formula & symmetry & case & theory & remark & result \\
\hline
monoclinic (P21/c) ZrO2 with Al on 6.25% of the cation sites and W on 3.12% of the cation sites & - & stress-free, one quasi-random Zr29Al2WO64 cell & DFT (r2SCAN) & - & mean static permittivity (at fixed strain) 20.4; lowest principal static permittivity (at fixed strain) 16.7; middle principal static permittivity (at fixed strain) 21.1; highest principal static permittivity (at fixed strain) 23.4 \\
SiMe3(OH) adsorbed on bare Ru(0001) & - & molecular adsorption, coverage 0.99 nm⁻² & r2SCAN+rVV10 & this method missed its lab check & adsorption energy (negative if bound) -1.10 eV \\
NiSi (nickel silicide) & Pnma, No. 62 & unsupported nanowire of diameter 1 nm with its axis along [010], made, 22 atoms per unit cell, composition Ni11Si11, T = 300 K, transport along the wire axis & PBEsol on rescaled r2SCAN geometries & not checked against measurements & ballistic conductance (Fermi level shifted by -0.2 eV) 6.47 G₀; ballistic conductance (Fermi level shifted by -0.1 eV) 6.95 G₀; ballistic conductance (Fermi level shifted by +0.1 eV) 5.84 G₀; ballistic conductance (Fermi level shifted by +0.2 eV) 6.97 G₀ \\
amorphous SiO2 with a surface OH concentration of 4.1 per nm² & - & reaction O-H* + (O)2Sn(NMe2)2* → (O)3Sn(NMe2)* + HNMe2 (later ligand exchange; following O-H* + Sn(NMe2)4 → O-Sn(NMe2)3* + HNMe2 and then O-H* + O-Sn(NMe2)3* → (O)2Sn(NMe2)2* + HNMe2; the grafted Sn is bonded to two O of the surface), in-plane supercell area 1.45 nm² & HSE06-D3(BJ)//r2SCAN+rVV10 & not checked against measurements; may be largely strain; one patch of a glass that a learned potential made & reaction energy (to the separated products) 0.65 eV; reaction energy (to the adsorbed products, before desorption) -0.75 eV; desorption energy of the gaseous product 1.40 eV \\
gaseous cyclo[CH2CH2CH2CHCH] & - & 10 Pa in 100 Pa of N2 & unimolecular rate theory on r2SCAN-D4//PBE0-D3(BJ) & the same calculation in ωB97M-V missed its lab check on main-group rates; faster routes may be missing & log10 of the total one-step unimolecular decomposition rate in s⁻¹ (100 °C) -17.9; log10 of the total one-step unimolecular decomposition rate in s⁻¹ (200 °C) -11.5; log10 of the total one-step unimolecular decomposition rate in s⁻¹ (300 °C) -7.2; log10 of the total one-step unimolecular decomposition rate in s⁻¹ (400 °C) -4.2; temperature at which the total one-step unimolecular decomposition rate reaches 0.01 s⁻¹ 500 °C \\
Ru(0001)/β-Si3N4(0001) CSL heterointerface containing Ti & - & one impurity atom per 1.58 nm², near-coincidence match of 25:3 surface cells, in-plane rotation 30°, misfit accommodated by straining Si3N4 2.6% and 2.6% & DFT (r2SCAN) & not checked against measurements; an idealized interface, with no sites tried inside the Si3N4 & segregation energy from a substitutional site in bulk Ru (negative if bound) (most stable site) -1.19 eV \\
a-InGaZnO (In:Ga:Zn = 1:1:2) & - & O atom (bonded to 1 In and 3 Zn; 3.42 Å from the defect) at an O vacancy holding one H (charge +1; as H on metal; the missing O was bonded to 1 In, 1 Ga and 2 Zn; nearest metals In at 2.0 Å, Zn at 2.3 Å, Zn at 2.4 Å, Ga at 2.7 Å and Zn at 3.5 Å) & LAK on r2SCAN geometries & such values missed their lab check; a learned potential made the glass; includes a lasting rearrangement of the glass & quadrupole coupling C_Q of ¹⁷O -3.04 MHz \\
gas-phase dissociative ionization e⁻ + ZnCl2(py) → ZnCl(py) + Cl⁺ + 2 e⁻ & - & py: pyridine & PBE0-D3(BJ)//ωB97X-D3(BJ) & not checked against measurements & thermochemical threshold energy at 0 K 17.67 eV \\
excess Bi atom dissolved in fluorosilicate glass (SiOF) at 7% F & - & in the 0 charge state, mean over the most stable site of each cell & DFT (r2SCAN) & the glass is a bond-switching model & Bader charge of Bi 0.14 e; net spin moment 3 μB \\
LaRh6Ge4 (lanthanum rhodium germanide) & P-6m2, No. 187 & at the r2SCAN equilibrium geometry & r2SCAN + Boltzmann transport with a constant mean free path & not checked against measurements & transverse orbital magnetoresistance Δρ/ρ (averaged over three axes, with field times mean free path at 100 T nm) 1.3 %; transverse orbital magnetoresistance Δρ/ρ (averaged over three axes, with field times mean free path at 1000 T nm) 35 %; longitudinal orbital magnetoresistance Δρ/ρ (averaged over three axes, with field times mean free path at 100 T nm) 0.36 %; longitudinal orbital magnetoresistance Δρ/ρ (averaged over three axes, with field times mean free path at 1000 T nm) 9.0 % \\
Al2O3/Al0.25Ga0.75N(0001) interface & - & O vacancy (charge 0; 1.1 Å into the amorphous Al2O3 from the interface at the N face (000-1) of Al0.25Ga0.75N; nearest its centre are N at 0.2 Å, Al at 1.7 Å and Al at 1.7 Å) in a stack & PBEsol on HSE06 geometries & atoms' shifts narrowly missed their lab check; one small model of the interface; the glass has partly ordered; atoms move off their sites & initial-state O 1s binding-energy shift caused by the defect (one atom 3.3 Å from the defect's centre, the higher in value of 2 sorts there) -0.06 eV; initial-state Ga 2p binding-energy shift caused by the defect (one atom 3.3 Å from the defect's centre) 0.39 eV \\
a 5-atom Ru cluster on bare GaN(10-10) & - & unreacted with the surface & rev-vdW-DF2 & the same calculation in r2SCAN+rVV10 missed its lab check; a larger cell may hold a lower, longer shape & energy of the heaped or upright form less the flat-lying form 0.89 eV \\
SiHCH3* dissociation into CH3* and SiH* on the Co/Si-terminated CoSi(100) surface & - & - & harmonic transition-state theory on r2SCAN+rVV10//rev-vdW-DF2 & the same calculation in rev-vdW-DF2 missed its lab check on barriers; the slab's lower magnetic state isn't used & log10 of the forward rate constant in s⁻¹ (200 °C) 0.9; log10 of the forward rate constant in s⁻¹ (300 °C) 3.0; log10 of the forward rate constant in s⁻¹ (400 °C) 4.4; log10 of the backward rate constant in s⁻¹ (300 °C, per site at unit coverages) 8.2 \\
the gas-phase dissociative ionization e⁻ + RuH2Cl2 → RuH2Cl⁺ (rearranged) + Cl + 2 e⁻ & - & - & B2GP-PLYP-D3(BJ)//ωB97X-D3(BJ) & not checked against measurements; a ground state's spin is unsure & thermochemical threshold energy at 0 K 11.94 eV \\
AlN(10-10) fully covered with Al–NH2 and N–H groups (one adsorbate per top-layer Al or N) & - & band of the symmetric N-H stretch of NH2 bonded to Al and Hf (one mode per cell) at the reacting site after the step N-H* + HfCl4 → N-HfCl3* + HCl, 0.9 nm² per periodic cell & HSE06-D3(BJ) & not checked against measurements; the product may have lower forms & infrared intensity (per cell, field normal to the surface) 2.8 km/mol \\
(0001) surface of β-Si3N4 terminated by NH2 (6.0 nm⁻²) and NH (6.0 nm⁻²) & - & etch step (*N)2(*NH)SiF + NH3(g) → (*N)2SiF(NH2)···*NH2 (NH3 adding across the Si-N back bond (to *NH)), A_cell = 1.50 nm² & transition-state theory on RPBE//r2SCAN+rVV10 & r2SCAN+rVV10 missed its lab check on barriers; a higher saddle may lie on the way & log10 of the rate of crossing the barrier in s⁻¹ (from the gas at 1 Torr, per free site, 25 °C) -41.9; log10 of the rate of crossing the barrier in s⁻¹ (from the gas at 1 Torr, per free site, 250 °C) -23.0; log10 of the rate of crossing the barrier in s⁻¹ (from the gas at 1 Torr, per free site, 600 °C) -12.9 \\
hcp Ru(10-10) under a thin melt-quenched Ta layer & - & layer areal density 26 atoms nm⁻², mean over 2 realizations, cleaved with the outermost plane 0.78 Å above the second, in-plane cell area 92 Å² & PBEsol + Boltzmann transport & the same calculation in r2SCAN missed its lab check; a learned potential made the layer; so thin a layer can crystallize, which makes the result depend on the cell; the samples are probably one ordered structure & diffuseness 1 - p of electron scattering (share of drift momentum lost, 0 if specular) 0.471; added resistivity times thickness per surface of a thick film (averaged over current directions) 3.19 μΩ cm nm; added resistivity times thickness per surface of a thick film (current along [1-210]) 3.85 μΩ cm nm; added resistivity times thickness per surface of a thick film (current along [0001]) 2.53 μΩ cm nm \\
aqueous cleavage of the Si-O bond of Si(CH3)3-OSi(OH)3 (a cluster model of a silylated oxide or low-k film) by H2SO4 & - & reactants plus 3 explicit H2O, preformed etchant complex conc. 1 M, direct non-adduct route & ωB97M-V/C-PCM//B3LYP-D4 & this method missed its lab check; the change with temperature is unreliable & log10 of the Eyring rate per bond in s⁻¹ (80 °C, 1 mol/L of preassociated etchant) -2.5; log10 of the Eyring rate per bond in s⁻¹ (160 °C, 1 mol/L of preassociated etchant) -1.4 \\
orthorhombic Cu3Ge & - & upper face (100), I along [001], single grain, diffuse surfaces (p = 0), lattice parameters with a less than b & r2SCAN + a Boltzmann size-effect model & not checked against measurements; its bulk resistivity comes from a calculation that missed its lab check & thin-film resistivity at 295 K (5 nm thick) 18.6 μΩ cm; thin-film resistivity at 295 K (10 nm thick) 14.2 μΩ cm; thin-film resistivity at 295 K (20 nm thick) 11.8 μΩ cm \\
Si & - & Re_{Si}, total spin moment of 2 μB in the +1 charge state and 1 μB in the 0 charge state & hybrid DFT (HSE06) & such values missed their lab check & emission width at 0 K (electron capture at charge +1) 0.11 eV \\
hcp Zn & P63/mmc & - & r2SCAN + Boltzmann transport & - & phonon-limited resistivity at 295 K (along a) 6.58 μΩ cm; phonon-limited resistivity at 295 K (along c) 8.41 μΩ cm; phonon-limited resistivity at 295 K (averaged over directions) 7.09 μΩ cm \\
one Ta atom on suspended single-layer 1H-WSe2 with a pair of neighbouring V_Se in the upper face & - & at the saddle point for penetration through the sheet & r2SCAN+rVV10 & - & deformation energy of the sheet 1.02 eV \\
amorphous TiO2 with 4.1 OH per nm² & - & reaction O-H* + HfCl4 → O-HfCl3* + HCl at a full inhibitor layer of bis(dimethylamino)dimethylsilane (bound by SiMe2(NMe2)2 + H* → SiC4H12N* + C2H7N; 2.0 per nm²), less one molecule per cell,, 1.46 nm² cell & rev-vdW-DF2//r2SCAN+rVV10 & not checked against measurements; from a constrained structure, not a true saddle; one patch of a glass that a learned potential made & transition-state energy (relative to the separated reactants) -1.17 eV; activation barrier (from the adsorbed state) 0.35 eV; shift of the transition-state energy by the inhibitor (inhibited less uninhibited surface, each at its best site) 0.00 eV \\
Ce-doped orthorhombic Pbcn Hf0.5Zr0.5O2 with 6.25% of cation sites doped & - & epitaxial constraint: polar phase (111), biaxial strain +3%, orientation of lowest energy for this phase, 1 SQS, Hf15Zr15Ce2O64 & HSE06 on r2SCAN+rVV10 geometries & not checked against measurements & energy relative to the polar Pca21 film -3.7 meV per formula unit \\